| Compound | System | Theory | Remark | Result |
|---|---|---|---|---|
| tetragonal PbTiO3(001) film (space group P4mm) between two short-circuited SrO-terminated SrRuO3(001) electrodes | 17 cation planes thick, ending in TiO2, cubic perovskite SrRuO3 strained to fit the film, abrupt single-domain model, with Al in place of all the outermost cations at its top interface, polarized toward the top interface | TASK on r2SCAN+rVV10 geometries | not checked against measurements; carriers spilled into the film in r2SCAN+rVV10, so barriers and fields reflect a pinned band edge, not the interface | through-thickness electric field in the film (positive along P, negative against it) -3.5 MV/cm |
| Te_Ga point defect in suspended monolayer GaTe | - | r2SCAN+rVV10 | such values missed their lab check | (1-/2-) thermodynamic transition level above the valence band edge 2.31 eV; (1-/2-) thermodynamic transition level below the conduction band edge -0.47 eV; vacuum-aligned ε(-1/-2) -3.22 eV |
| a (100) superlattice of rutile TiO2 and SnO2 | 5 and 1 cation planes in turn, stress-free, space group P2/m, the ideal rutile cell's axes | r2SCAN+rVV10 | this method missed its lab check; the rutile cell can't hold a distortion that may lower it; functionals disagree on whether it's polar; undoped rutile TiO2 comes out much too soft | soft-mode frequency ωs in the a direction 187 cm⁻¹; soft-mode frequency ωs in the b direction 144 cm⁻¹; soft phonon frequency for polarization along c 32 cm⁻¹; soft-mode fraction of the ionic dielectric tensor component ε_ion,aa 0.25; relative weight of the soft mode in the phonon part of the permittivity (E ∥ b) 0.16; soft-mode dielectric strength normalised to the sum over all polar phonons (E ∥ c) 0.85 |
| adsorbed NO on the Ni-terminated (100) surface of δ-Ni2Si (axis convention b < a < c) | - | r2SCAN+rVV10//rev-vdW-DF2 | the same calculation in rev-vdW-DF2 missed its lab check on binding energies | G_ads (harmonic), 10 Pa, 200 °C -1.03 eV; G_ads (harmonic), 10 Pa, 300 °C -0.80 eV; G_ads (harmonic), 10 Pa, 400 °C -0.57 eV |
| amorphous In2O3 | O atom (bonded to 5 In; 2.95 Å from the defect) at an O vacancy (charge 0; the missing O was bonded to 3 In; nearest metals In at 1.5 Å, In at 1.8 Å, In at 3.0 Å, In at 3.6 Å and In at 3.7 Å) | DFT-r2SCAN | not checked against measurements; a learned potential made the glass; with the core hole its sign may differ | initial-state O 1s binding energy relative to the average for oxygen in the defect-free film 0.25 eV; change in the atom's initial-state O 1s binding energy on introducing the defect -0.02 eV |
| Ge(110), with one H on each top Ge atom | etch step (*Ge)(*GeH)2GeH + HCl(g) → (*Ge)(*GeH)2GeCl + H2(g) (HCl replacing H), 1.36 nm² cell | HSE06-D3(BJ)//r2SCAN+rVV10 | its k-points omit Γ, so the gap may be too wide | calculated E_gap (thin slab, incl. surface states, before reaction) 2.47 eV; position of the slab's highest filled level prior to reaction, with the vacuum level set to zero -5.15 eV; lowest unoccupied level of the slab relative to the vacuum level before reaction -2.68 eV; calculated band gap of the thin slab at the transition state, including surface states 2.05 eV; calculated post-step slab gap (thin slab, incl. surface states, free of gaseous products) 2.47 eV; top of the slab's occupied states relative to vacuum at the end of the step, with any evolved gas removed -5.38 eV |
| interstitial O2 molecule in 3:1:1 amorphous In-Ga-Zn oxide (ratio In:Ga:Zn) | site beside a cavity, triplet O2 when q = 0, no metal–O bond at either end, n-type limit with EF at the CBM, vs. O2 gas | DD-PBE0 | a learned potential made the glass; not checked against measurements, and a related check on crystals missed; without dispersion; one site in one model | formation energy of the defect in the 0 charge state 0.38 eV; formation energy of the defect in the -1 charge state -0.40 eV; formation energy of the defect in the -2 charge state -0.63 eV |
| AlN (wurtzite), Mg content 8.33% and Hf content 8.33% of cation sites | (0001) film, biaxial strain ε = +3%, one quasi-random cation arrangement in an Al40Mg4Hf4N48 cell | r2SCAN+rVV10 | this method missed its lab check | kt^2 25.3 % |